Calculated properties

formula; theory; Sc-C distance to the leaving ligand in the reactant [Å]; total Wiberg-Mayer bond order to the leaving ligand; relaxed force constant of the bond that breaks [N/m]; Bader charge on the leaving ligand in the reactant [e]; electronic dissociation energy to unrelaxed fragments [kJ/mol]
gas-phase reaction ScEtCl2 → ScCl2 + Et; PBE0-D3(BJ); 2.119; 0.80; 193; -0.49; 311